First-principles data

compound; space group; system; theory; remark; result
low-density a-InGaZnO4 (ρ = 4.75 g/cm³); -; "O atom (neighbours Ga at 1.88 Å (which has 4 O), In at 2.12 Å (5 O), In at 2.20 Å (5 O), In at 2.51 Å (5 O); 2.2 Å from the defect) at an O vacancy holding one H (charge +1; as H on metal; the missing O was bonded to 2 In and 1 Ga; nearest metals Ga at 1.8 Å, In at 2.3 Å, In at 2.4 Å, Ga at 3.3 Å and Zn at 3.4 Å)"; LAK ΔSCF on r²SCAN geometries; "not checked against measurements; a learned potential made the glass; without the cell's charged background, about 0.2 eV higher per unit of positive charge"; O 1s chemical shift in binding energy, referenced to the average of all O sites in the defect-free film 0.65 eV
zinc-blende GaP; F-43m; Si on Ga's site, charge +1, no free-carrier scattering, 1e20 defects/cm³; PBEsol (partly with r²SCAN force constants) + T-matrix and Boltzmann transport; "the same calculation in r2SCAN missed its lab check on dopants that give free carriers; the defect's scattering is probably a little low"; "mean phonon relaxation rate due to defect scattering at 0.5 THz 0.0049 ns⁻¹; mean phonon relaxation rate due to defect scattering at 1 THz 0.089 ns⁻¹; mean phonon relaxation rate due to defect scattering at 1.5 THz 0.57 ns⁻¹; mean phonon relaxation rate due to defect scattering at 2 THz 2.8 ns⁻¹; mean phonon relaxation rate due to defect scattering at 3 THz 31 ns⁻¹"
5-layer stack of BN in Ab Bc Ca Ac Ba stacking; -; site order: bottom to top, uppercase = anion; LDA; not checked against measurements; "interlayer distance between the facing atomic planes of layers 1 and 2 from the bottom 3.228 Å; interlayer distance between the facing atomic planes of layers 2 and 3 from the bottom 3.234 Å; interlayer distance between the facing atomic planes of layers 3 and 4 from the bottom 3.260 Å; interlayer distance between the facing atomic planes of layers 4 and 5 from the bottom 3.229 Å"
bare Ir(111); -; Zn atom (bonded to 3 Ir of the surface) of the adsorbed product of the step ZnEt* → Zn* + Et* (earlier: ZnEt2 dissociates at its bond to Et), coverage 0.98 per nm²; r²SCAN on r²SCAN+rVV10 geometries; the product may have lower forms; "net Bader charge of the zinc atom in the ground state 0.43 e; Bader charge of Zn with the core hole (hole charge included) 0.59 e; increase in the adsorbate's Bader electron population with the core hole (an overestimate of the charge transfer) 0.82"
the reaction SiH2I* → SiHI* + H* on Si-terminated PtSi(011) (axes b < a < c); -; -; harmonic transition-state theory on optB88-vdW//rev-vdW-DF2; the same calculation in rev-vdW-DF2 missed its lab check on barriers; "log10(kf/s⁻¹) at 200 °C 6.6; log10(kf/s⁻¹) at 300 °C 7.6; log10(kf/s⁻¹) at 400 °C 8.3; log10 of the backward rate constant in site⁻¹ s⁻¹ at 300 °C and unit coverages 5.4"
Ta2C (tantalum hemicarbide); P-3m1; substitutional cobalt impurity at the tantalum site; r²SCAN; -; "Bader charge on Co 0.19 e; Co site moment, m(Co) 1.54 Bohr magnetons; relaxation volume ΔV_rel -4.4 Å³; closest Co-C contact 2.13 Å"
orthorhombic Pca2_1 HfO2:Zr with Zr on 50% of cation sites and the dopants put into adjacent cation planes in turn, the planes normal to the polar phase's c axis; -; variable-cell relaxation to zero stress, Hf16Zr16O64 supercell; r²SCAN; -; computed bandgap (counting any defect levels) 4.50 eV
subsurface interstitial C under the stepped Mo(321) surface; -; 1.8 C atoms/nm², most stable site 2.15 to 4.3 Å deep; r²SCAN+rVV10 on rescaled rev-vdW-DF2 geometries; the same calculation in rev-vdW-DF2 missed its lab check on pure metals; "absorption energy (C referenced to gas-phase CH4 − 2 H2, negative = exothermic) 2.52 eV; energy relative to adsorbed C 1.38 eV"
a-InGaZnO (In:Ga:Zn = 4:2:3); -; "Ga atom (neighbours O at 1.82, 1.85 and 1.92 Å; H at 1.60 Å; nearest metal Zn at 2.84 Å; 1.6 Å from the defect) at an O vacancy holding one H (charge -1; as H on metal; the missing O was bonded to 1 In, 1 Ga and 2 Zn; nearest metals Ga at 1.7 Å, Zn at 2.1 Å, In at 2.5 Å, Zn at 2.9 Å and Zn at 3.5 Å)"; HSE06 on r²SCAN geometries; "such values missed their lab check; a learned potential made the glass; it may ionize in a larger cell; metals trap two of the electrons, and in HSE06 such forms are almost never as stable as charge +1"; "⁷¹Ga quadrupole coupling C_Q (eQV_zz/h) 23.2 MHz; EFG asymmetry parameter η 0.66"
N/Ge(100), coverage 3.1 N nm⁻², adsorbed on the clean p(2×2) buckled-dimer reconstruction; -; in-plane supercell area: 1.28 nm2; r²SCAN+rVV10; "a rebuilt layer, which a real surface needn't reach; from a provisional projection"; "ICOHP_avg(N–Ge) for introduced N bound to 3 Ge (the highest of them more than 0.6 Å above that N) -6.76 eV; bond order (ICOBI) averaged over the bonds from added N to its Ge neighbours (3 bonded, one or more over 0.6 Å higher than the N) 0.90"
niobium-doped R3m InGaZnO4 with a dopant concentration of 1.4×10²¹ cm⁻³ (11.1% of the zinc sites); -; ordered uncharged dopants in a crystal with separate gallium and zinc layers, r2SCAN-optimized lattice of the undoped material, spin-orbit effects ignored; LAK on r²SCAN geometries; the same calculation in HSE06 missed its lab check; "rigid-band blue shift of the absorption edge of the undoped host at the same electron density 1.323 eV; rigid-band electron optical effective mass of the undoped host at equal carrier density 0.466 m0; ħω_p (unscreened, undoped host in the RBA, equal electron density) 2.01 eV"
SiH3CH2CHCH2 adsorbed on Ni/Si-terminated NiSi(010) (axes b < a < c); -; -; optB88-vdW//rev-vdW-DF2; the same calculation in rev-vdW-DF2 missed its lab check on binding energies; "harmonic-oscillator adsorption free energy at 10 Pa, 200 °C -0.99 eV; harmonic-oscillator adsorption free energy at 10 Pa, 300 °C -0.67 eV; harmonic-oscillator adsorption free energy at 10 Pa, 400 °C -0.35 eV"
densified a-SiO2; -; one He atom, one amorphous cell, at its Si10O10 ring bottleneck, nearest atom 1.9 Å from the center in the gas-free matrix, minimum penetrant–matrix distance He–O 2.16 Å; r²SCAN+rVV10; "not checked against measurements; the glass is a bond-switching model"; "overall permeation barrier along the optimal minimum-energy path (MEP) through the glass, referenced to the isolated gas species 0.49 eV; bottleneck energy of the easiest diffusion path through the glass, relative to the most stable site 0.52 eV; zero-point vibrational energy correction to the permeation barrier height 0.05 eV"
Hf0.5Zr0.5O2 (polar orthorhombic Pca2₁) doped with Gd on 6.25% of the cation sublattice and charge-balanced by vacancies on 1.56% of O sites; -; film orientation (001), biaxial strain 0%, one Hf15Zr15Gd2O63 SQS, switching path: uniform, via tetragonal; GGA-PBEsol; not checked against measurements; "switching barrier Eb 47.1 meV per formula unit; total energy change on polarization reversal with the dopant configuration frozen 19.4 meV per formula unit; spontaneous polarization Ps (half the switched charge along c) 49.0 μC cm⁻²"
gaseous Ta(tBu)F4; -; name: (tert-butyl)tetrafluorotantalum; ωB97X-D3(BJ); -; ZPE correction 3.554 eV
bare CoSi2(111), ending in a Si-Co-Si trilayer; -; "C atom (bonded to H and 2 C; one of 5 alike) of intact adsorbed MgCp2, coverage 0.91 per nm²"; RPBE ΔSCF on r²SCAN+rVV10 geometries; "its lab check passed, but had no case like this; partly dissociated, with a bond stretched by over 18%"; C 1s binding energy (referenced to the Fermi level, calibrated to one measured line) 284.07 eV
interstitial H in amorphous In-Ga-Zn oxide (In:Ga:Zn = 3:2:1); -; mean over sites; DD-PBE0 + transition-state theory with r²SCAN prefactors; "a learned potential made the glass; not checked against measurements; only 14 of 32 sites gave a value; in r2SCAN it would probably ionise first at some sites; a larger cell would probably lower r2SCAN's barrier at some sites"; "log10 rate constant (s⁻¹) at 100 °C for transfer of H from metal to oxygen forming OH, lowest-barrier path, charge state -1 1.3; log10 rate constant (s⁻¹) at 250 °C for transfer of H from metal to oxygen forming OH, lowest-barrier path, charge state -1 4.6; log10 rate constant (s⁻¹) at 400 °C for transfer of H from metal to oxygen forming OH, lowest-barrier path, charge state -1 6.6"
separation of gas-phase B(AsH3) into neutral B and AsH3 fragments; -; -; CCSD(T)//ωB97X-D3(BJ); not checked against measurements; ΔE_diss(0 K) 0.18 eV
gaseous CH2FCHF2; -; name: 1,1,2-trifluoroethane; ωB97M-V//ωB97X-D3(BJ); -; "F 2p component of the MO emptied upon vertical ionization 52 %; C 2p component of the MO emptied upon vertical ionization 30 %; H 1s component of the MO emptied upon vertical ionization 15 %; rms radius of the hole orbital for vertical ionization 1.6 Å"
SiO2 on the polar faces of GaN; -; "Ga atom (bonded to 4 N at 1.84 to 1.97 Å; 1.8 Å from the defect's centre; 1.5 Å into the GaN from the interface at the N face (000-1) of GaN) at an N dangling bond (backed by three Ga) (charge -1; 1.0 Å into the GaN from the interface at the N face (000-1) of GaN) in a stack"; HSE06 ΔSCF; "atoms' shifts narrowly missed their lab check; one small model of the interface"; Ga 2p binding energy shift with respect to the same atom without the defect -1.07 eV
the reaction Hacac* → acac* + H* on Si-terminated MnP-type RhSi(011) (axes b < a < c); -; Hacac: acetylacetone (enol), acac: acetylacetonate; rev-vdW-DF2; "this method missed its lab check; the barrier may be too low, as DFT didn't follow the whole path"; "forward barrier Ea,fwd, referenced to the adsorbed reactant 0.42 eV; energy of the activated complex relative to the reactant in the gas phase -1.01 eV"
interstitial C near the interface of SiO2 on the polar faces of 4H-SiC; -; interface 2, 4H-SiC (000-1) (C face)/amorphous SiO2, d = 0.9 Å into the SiO2, in the +1 charge state bonded to 2 O + 1 Si, in the -2 charge state to 2 O + 2 Si; r²SCAN; "one site in one model; one charge is only metastable; includes a wider rearrangement of the stack; the defect moves or rebonds away from this site; not converged with the cell's size; its depth differs with its charge; the same calculation in HSE06 missed its lab check"; defect level (-1/-2) above EV of 4H-SiC 3.47 eV
initially bare α-MoO3(010), after replacing 3.1 O per nm² by 2 F each; -; 1.29 nm² cell; r²SCAN+rVV10; "a rebuilt layer, which a real surface needn't reach; from a provisional projection; the slab may be too thin"; "average ICOHP per intact Mo–O backbond prior to modification, for raised surface Mo coordinated to 3 added F -2.73 eV; ICOHP on the modified surface averaged over the intact backbonds to O neighbors of a raised surface Mo bearing 3 added F -4.76 eV"
the reaction Al(N(CH3)2)3Br* → Al(N(CH3)2)2Br* + N(CH3)2* on Al-terminated Al3Ta(110); -; -; RPBE//rev-vdW-DF2; this method puts whole depositions too far uphill; reaction energy relative to isolated adsorbed species, without coadsorbate interactions -1.26 eV